Simulation summary

* the reaction Al(CH3CH(CH2)CH3)3I* → Al(CH3CH(CH2)CH3)3* + I* on Al-terminated θ-CuAl2(001): RPBE//rev-vdW-DF2 reaction barrier measured from the adsorbed reactant 0.47 eV
* fluorinated bixbyite Y2O3(111) at a bridging F coverage of 3.1 nm⁻², etch step HCl(g) → Cl (on 3 Y) + H (on 1 O) (HCl splitting its H-Cl bond, starting over Y and O), simulation cell of 1.94 nm²: r2SCAN+rVV10 (remark: charges from the smooth valence density) total Bader charge Q of the gas-derived atoms in the adsorbed-product structure -0.17 e
* amorphous gallium zinc oxide with an atomic Ga:Zn ratio of 1:1, O atom (bonded to 2 Ga and 1 Zn; to 2 Ga and 2 Zn without the defect; 3.59 Å from the defect) at interstitial H (charge -1; as a hydroxyl; nearest metals Ga at 2.4 Å, Zn at 2.4 Å, Ga at 2.7 Å, Ga at 2.8 Å and Ga at 2.8 Å): DFT (r2SCAN) (remark: such values missed their lab check; a learned potential made the glass; metals trap two of the electrons, and in HSE06 such forms are almost never as stable as charge +1; includes a lasting rearrangement of the glass) ¹⁷O NMR quadrupolar coupling parameter C_Q 3.11 MHz, quadrupolar asymmetry parameter ηQ 0.08
* gas-phase dissociative ionization e⁻ + EtC≡CEt → CH3CH2CCCH2⁺ + CH3 + 2 e⁻, parent molecule: 3-hexyne: ωB97M-V//ωB97X-D3(BJ) Eth (thermochemical, 0 K) 10.95 eV
* rock salt GaN with Mg on 8.33% of the cation sites and Nb on 4.17% of the cation sites, stress-free, one quasi-random Ga42Mg4Nb2N48 cell: DFT (r2SCAN) (remark: not checked against measurements) a-axis length 4.244 angstrom
* elementary step RuH(PF3)3* → Ru(PF3)3* + H* on the Ru/Si-terminated (110) surface of RuSi in the CsCl structure type: RPBE//rev-vdW-DF2 reaction barrier measured from the adsorbed reactant 1.00 eV
* α-cristobalite SiO2(101) with 4.9 single silanols per nm², C atom (in C9H23HfN2O; bonded to 3 H and N; 3.0 Å above the adsorbate-free surface's top heavy atom) of the adsorbed product of the step O-Hf(NEtMe)3* + iPrOH → O-Hf(NEtMe)2(OiPr)* + HNEtMe (earlier: Hf(NEtMe)4 binds at O-H and loses NEtMe as HNEtMe), coverage 0.61 per nm²: PBEsol ΔSCF on r2SCAN+rVV10 geometries (remark: not checked against measurements; the product may have lower forms) change in C 1s binding energy from its value for C bonded to 3 H and one N in tetrakis(ethylmethylamido)hafnium(IV) vapour 0.26 eV
* Si2H6 on Mo(110) precovered with 0.5 ML O in threefold hollow sites, (2×1) cell, coverage 0.89 × 10¹⁴ cm⁻², molecular state: r2SCAN+rVV10 (remark: partly dissociated, with a bond stretched by over 18%) surface deformation energy 0.68 eV, molecular deformation energy on adsorption 2.80 eV, interaction energy between the deformed adsorbate and the deformed surface -5.34 eV, nonlocal dispersion component of E_ads -0.54 eV
* gas-phase reaction TiF2Cl2 → TiF2Cl + Cl: r2SCAN-D4//PBE0-D3(BJ) bond dissociation energy at 298 K (as an enthalpy) 417.3 kJ mol⁻¹
* 3C-Ag, r²SCAN geometry: r2SCAN + spin-orbit coupling + Boltzmann transport with a constant relaxation time (remark: the same calculation in r2SCAN missed its lab check on Hall coefficients for a constant mean free path) ordinary RH (295 K, B → 0) -0.852 ×10⁻¹⁰ m³/C
* m-phase ZrO2 (P21/c) containing lanthanum at 3.12% and tantalum at 3.12% of all cations, unstressed, disorder represented by a single Zr30LaTaO64 quasirandom cell: r2SCAN+rVV10 CN_eff(La) 6.7, average bond length lav of La 2.355 angstrom, CN_eff(Zr) 6.7, average bond length lav of Zr 2.144 angstrom, CN_eff(Ta) 6.6, average bond length lav of Ta 2.048 angstrom
* the reaction ScI3* + AlI2* → AlI3* + ScI2* on Al/Sc-terminated Al3Sc(111): r2SCAN+rVV10//rev-vdW-DF2 (remark: the same calculation in rev-vdW-DF2 missed its lab check; the barrier may be too low, as DFT didn't follow the whole path; a lower minimum lies just before the saddle; the top lies below the separated reactants or products) activation energy Ea (reference: reactants adsorbed separately) 0.45 eV
* wurtzite AlN (P63mc), interstitial Zn, charge +2: hybrid DFT (HSE06) Zn self-force constant along the softest principal axis 9.9 eV/Å², middle eigenvalue of the on-site force-constant matrix of Zn 9.9 eV/Å², on-site spring constant k_max of zinc in the direction of greatest stiffness 23.2 eV/Å²
* AlF3 adsorbed on Al/Ir-terminated IrAl(110): detailed balance with unit sticking on RPBE//rev-vdW-DF2 (remark: the same calculation in rev-vdW-DF2 missed its lab check on binding energies) log10 k_des(200 °C) in s⁻¹ 1.5, log10 k_des(300 °C) in s⁻¹ 4.1, log10 k_des(400 °C) in s⁻¹ 6.0
* gas-phase dissociative ionization e⁻ + Al(NEtMe2) → Al + NEtMe2⁺ + 2 e⁻: CCSD(T)//ωB97X-D3(BJ) (remark: not checked against measurements) Eth (thermochemical, 0 K) 8.36 eV
* Al2O3 (R-3c), corundum-type structure, in biaxial tension in (0001), equal strains in the plane, free along its normal: DFT (PBEsol) average biaxial true stress at 0.8% equibiaxial strain 4.39 GPa, average biaxial true stress at 2% equibiaxial strain 10.5 GPa, average biaxial true stress at 4% equibiaxial strain 19.7 GPa, average biaxial true stress at 6% equibiaxial strain 27.6 GPa, average biaxial true stress at 8% equibiaxial strain 34.3 GPa, average biaxial true stress at 10% equibiaxial strain 39.9 GPa
* (001) face of bare monoclinic WO3, ordered monolayer of the sulfonic acid C4H10O3S (R-SO3H → RSO3* + H*, R = butyl, H* on a surface anion), grafting density 1.84 molecules/nm², 1 per simulation cell: BEEF-vdW on rev-vdW-DF2 geometries (remark: not checked against measurements; protons moved, so the layer isn't quite the equation's product) grafting energy per molecule from the vapour onto the ungrafted surface (favourable when negative) -1.10 eV
* single Si vacancy at the mixed Si/Ti-terminated TiSi(001) surface (FeB type), bulk-truncated surface, most stable termination: PBEsol + transition-state theory with r2SCAN vibrations (remark: the same calculation in r2SCAN missed its lab check on pure metals' adatoms; this ideal face wouldn't be stable in equilibrium) log10 D of the defect itself, not weighted by its concentration, in cm²/s at 300 °C across [010] -23.6, log10 of the surface mass-transport diffusivity δD (cm³/s) at 100 °C across [010], stoichiometric crystal -63.6, log10 of the surface mass-transport diffusivity δD (cm³/s) at 300 °C across [010], stoichiometric crystal -44.0, log10 of the surface mass-transport diffusivity δD (cm³/s) at 400 °C across [010], stoichiometric crystal -38.6
* C substituting for Si at the (011) twin boundary in MnP-type NiSi, 3.01 solute atoms per nm²: DFT (r2SCAN) shortest C–Ni interatomic distance 1.95 angstrom, net Bader charge of the C solute atom -0.74 e, expansion normal to the boundary relative to the clean boundary -0.15 angstrom
* hydroxylated monoclinic HfO2 (-111) facet with 2.3 terminal OH and 2.3 μ-OH groups per nm², surface Hf atom (bonded to 6 O, and to Br of the adsorbate; 1.9 Å below the adsorbate-free surface's top heavy atom) beside intact adsorbed HBr, θ = 0.76 nm⁻²: HSE06 ΔSCF on r2SCAN+rVV10 geometries (remark: its lab check passed, but had no case like this; its calibration, in a metal, may not carry over; at best metastable, as a reacted form is lower; less sure for a transition metal in a compound) Hf 4f7/2 core-level binding energy (CLBE, from the surface's pre-adsorption vacuum level, aligned to one measured peak) 21.53 eV
* Sc-substituted wurtzite AlN (8.33% cation-site substitution), (0001)-oriented film at -2% biaxial strain, single Al44Sc4N48 special quasirandom structure: r2SCAN+rVV10 density 3.400 g/cm^3, effective polar phonon frequency perpendicular to c 689 1/cm, effective polar-mode frequency along the c-axis 621 1/cm
* Pca2₁ Hf0.25Zr0.75O2 with 6.25% Sc on cation sites, compensated by vacancies on 1.56% of O sites, at zero stress, single quasirandom Zr23Hf7Sc2O63 supercell without domain walls, tensor axes: 1 long axis, 3 along P (P = 0 in fluorite): r2SCAN+rVV10 clamped-ion contribution to the piezoelectric constant e33 0.61 C/m², internal-strain contribution to the piezoelectric constant e33 -1.99 C/m², clamped-ion elastic constant C33 427 GPa
* 4H-SiC, Si monovacancy next to Si-site P, 4H polytype, charge -2, spin 1/2, on the hexagonal site of Si and the quasi-cubic site of Si, about C1 symmetry, nucleus: C with 3 Si at 1.83 Å, with the most spin: r2SCAN on HSE06 geometries (remark: in a test radical the isotropic part was over 25% off the all-electron value) A_iso(¹³C) 152 MHz, anisotropic ¹³C HFC A_aniso (A∥ = A_iso + 2A_aniso) 56.6 MHz
* oxygen vacancy with incorporated fluorine near the interface between amorphous HfO2 and the amorphous InGaZn4O7 beneath it, at a depth of 5.4 Å in amorphous HfO2 from interface 1: hybrid DFT (HSE06) (remark: one site in one model; the defect moves or rebonds away from this site; a lower structure may be missing; not checked against measurements) binding energy of F relative to interstitial F at 4.1 Å into the amorphous HfO2, positive for bound, EF at the a-InGaZn4O7 VBM -2.97 eV, EB, positive when bound, relative to interstitial F 4.1 Å deep in amorphous HfO2, EF at the centre of the amorphous InGaZn4O7 gap -0.50 eV, energy to release F to an interstitial site 4.1 Å into amorphous HfO2, Fermi level at the CBM of amorphous InGaZn4O7 0.02 eV
* gaseous PdBr2⁺, doublet, rearranged, cation of: palladium dibromide: ωB97X-D3(BJ) harmonic vibrational frequency of mode 1 of 3 (ascending order) 82 1/cm, harmonic vibrational frequency of mode 2 of 3 (ascending order) 153 1/cm, harmonic vibrational frequency of mode 3 of 3 (ascending order) 337 1/cm
* gas-phase dissociative ionization e⁻ + AlMe3(OMe2) → AlMe2(OMe2) + CH3⁺ + 2 e⁻: PBE0-D3(BJ)//ωB97X-D3(BJ) (remark: not checked against measurements) Eth (thermochemical, 0 K) 13.52 eV
* amorphous phase of Si4O5N2, one CO2 molecule, lowest-energy solute site in one amorphous cell, centred 2.55 Å from the nearest atom of the solute-free host, minimum solute–host separation r(C–O) = 2.62 Å: r2SCAN+rVV10 (remark: not checked against measurements; a learned potential made the glass; for the intact gas, which may also react with the glass) E_sol (vs. free gas, < 0 if bound) -0.40 eV, zero-point energy correction to the solution energy 0.04 eV
* fluorine substituting for oxygen in amorphous InGaZnO4 with a low density of 5.53 g/cm³, charge -1, as a fluoride ion, with two electrons trapped near it, with F bonded to Zn at 2.07 Å, In at 2.14 Å, In at 2.60 Å: DFT (r2SCAN) (remark: a learned potential made the glass; in a larger cell the conduction band may take its electrons) largest harmonic vibrational wavenumber with only the defect atoms free to move 398 1/cm, Bader charge on that F atom -0.80 e
* electron-impact dissociative attachment of CF2=CH gas producing C2HF + F⁻, parent molecule: 2,2-difluorovinyl radical: PBE0-D3(BJ)//ωB97X-D3(BJ) (remark: not checked against measurements) Eth (thermochemical, 0 K) -0.32 eV
* reactant complex of the gas-phase ligand exchange Cu(Me-amd) + Si2H6 → CuH + CH3NC(CH3)N(CH3)SiH2SiH3, singlet; Me-amd: N,N'-dimethylacetamidinate: ωB97X-D3(BJ) r_Si–N (bond formed during the reaction) 3.41 angstrom, MBO(Si–N) for the bond formed during the reaction 0.07
* SiFI_ads → SiI_ads + F_ads on silicon-terminated TaSi2(10-12): optB88-vdW//rev-vdW-DF2 (remark: the same calculation in rev-vdW-DF2 missed its lab check; the surface itself rearranges) reaction barrier measured from the adsorbed reactant 0.27 eV
* amorphous In-Ga-Zn oxide (In:Ga:Zn = 1:3:2), O atom (bonded to 1 In and 2 Ga; 3.98 Å from the defect) at an O vacancy holding one H (charge +1; as H on metal; the missing O was bonded to 1 Ga and 3 Zn; nearest metals Ga at 1.7 Å, Zn at 2.1 Å, Zn at 2.1 Å, Zn at 2.3 Å and Ga at 3.0 Å): LAK on r2SCAN geometries (remark: such values missed their lab check; a learned potential made the glass) ¹⁷O NMR quadrupolar coupling parameter C_Q 4.54 MHz